DFT results

Task: estimate the RPBE on r2SCAN geometries result for a struck O lattice atom in SiO2 (silica) (α-quartz structure, bonded to 2 Si, 180-atom cell at 0 K, kicked along [-0.37 -0.63 1 -0.83], 23° from pointing at a bonded neighbour, on a line that passes 0.6 Å from the Si atom 1.5 Å ahead, one trajectory after a recoil of 35.7 eV) (remark: not checked against measurements).
Answer: energy stored in the relaxed damage 5.16 eV

Task: estimate the r2SCAN molecular dynamics result for a struck N lattice atom in Si3N4 (silicon nitride) (β-Si3N4 structure, off the threefold axes, bonded to 3 Si, 182-atom cell at 0 K, kicked along [-0.03 -0.1 0.13 1], 60° from pointing at a bonded neighbour, on a line that passes 0.3 Å from the Si atom 3.4 Å ahead) (remark: not checked against measurements).
Answer: energy stored in the relaxed damage (after a recoil of 56.3 eV) 10.77 eV and energy stored in the relaxed damage (after a recoil of 61.6 eV) 9.93 eV

Task: estimate the r2SCAN result for a struck O lattice atom in Al2O3 (alumina) (corundum structure, bonded to 4 Al, 190-atom cell at 0 K, kicked along [-0.23 1 -0.77 0.51], 55° from pointing at a bonded neighbour, on a line that passes 0.7 Å from the O atom 2.6 Å ahead, one trajectory after a recoil of 39.1 eV) (remark: not checked against measurements).
Answer: energy stored in the relaxed damage 11.48 eV

Q: What does HSE06 on r2SCAN geometries give for a struck O lattice atom in MgO (magnesium oxide) [No. 225] (bonded to 6 Mg, 184-atom cell at 0 K, kicked about 3° off [100], 3° from pointing at a bonded neighbour, on a line that passes 0.1 Å from the Mg atom 2.1 Å ahead, one trajectory after a recoil of 106 eV) (remark: not checked against measurements)?
A: The energy stored in the relaxed damage is 9.76 eV.

Q: What does HSE06 on r2SCAN geometries give for a recoiling N atom in AlN [P63mc] (wurtzite structure, bonded to 4 Al, 192-atom cell at 0 K, kicked along [0.11 0.08 -0.19 -1], 10° from pointing at a bonded neighbour, on a line that passes 0.3 Å from the Al atom 1.9 Å ahead, one trajectory after a recoil of 51.4 eV) (remark: not checked against measurements)?
A: The energy stored in the relaxed damage is 9.31 eV.

Task: estimate the r2SCAN molecular dynamics result for a recoiling Ge atom in Ge [Fd-3m] (bonded to 4 Ge, 144-atom cell at 0 K, kicked about 3° off [111], 3° from pointing at a bonded neighbour, on a line that passes 0.1 Å from the Ge atom 2.5 Å ahead) (remark: not checked against measurements).
Answer: energy stored in the relaxed damage (after a recoil of 11.9 eV) 6.00 eV

Task: estimate the RPBE on r2SCAN geometries result for a recoiling C atom in C [Fd-3m] (bonded to 4 C, 184-atom cell at 0 K, kicked along [0.69 1 -0.38], 54° from pointing at a bonded neighbour, on a line that passes 0.8 Å from the C atom 4.3 Å ahead, one trajectory after a recoil of 46.9 eV) (remark: not checked against measurements; run without spin, though a magnetic state lies lower).
Answer: energy stored in the relaxed damage 18.48 eV

Q: What does HSE06 on r2SCAN geometries give for a recoiling O atom in Si2N2O (sinoite structure, axes c < b < a, bonded to 2 Si, 200-atom cell at 0 K, kicked along [0.34 -0.12 -1], 70° from pointing at a bonded neighbour, on a line that passes 0.9 Å from the N atom 3.4 Å ahead, one trajectory after a recoil of 10.9 eV) (remark: not checked against measurements)?
A: The energy stored in the relaxed damage is 7.23 eV.

Q: What does HSE06 on r2SCAN geometries give for a struck Si lattice atom in SiC (silicon carbide) [No. 186] (4H polytype, on one of the polytype's inequivalent sites, bonded to 4 C, 192-atom cell at 0 K, kicked along [0.83 -1 0.17 -0.06], 51° from pointing at a bonded neighbour, on a line that passes 0.6 Å from the C atom 3.6 Å ahead, one trajectory after a recoil of 51.4 eV) (remark: not checked against measurements)?
A: The energy stored in the relaxed damage is 10.58 eV.

Task: estimate the RPBE on r2SCAN geometries result for a recoiling As atom in GaAs [F-43m] (bonded to 4 Ga, 144-atom cell at 0 K, kicked along [1 0.08 0.09], 55° from pointing at a bonded neighbour, on a line that passes 1.5 Å from the Ga atom 4.5 Å ahead, one trajectory after a recoil of 14.3 eV) (remark: not checked against measurements).
Answer: energy stored in the relaxed damage 6.12 eV

Task: estimate the HSE06 on r2SCAN geometries result for a struck Ga lattice atom in GaN (gallium nitride) [No. 186] (wurtzite structure, bonded to 4 N, 192-atom cell at 0 K, kicked about 3° off the line of one of its bonds, away from that neighbour, 67° from pointing at a bonded neighbour, 72° from the c axis, on a line that passes 1.3 Å from the Ga atom 4.3 Å ahead, one trajectory after a recoil of 24.8 eV) (remark: not checked against measurements).
Answer: energy stored in the relaxed damage 11.72 eV

Q: What does PBEsol on r2SCAN geometries give for a struck Ge lattice atom in GeSi [No. 216] (bonded to 4 Si, 144-atom cell at 0 K, kicked along [0.17 -1 0.01], 48° from pointing at a bonded neighbour, on a line that passes 1.6 Å from the Si atom 4.3 Å ahead, one trajectory after a recoil of 18.8 eV) (remark: not checked against measurements)?
A: The energy stored in the relaxed damage is 5.36 eV.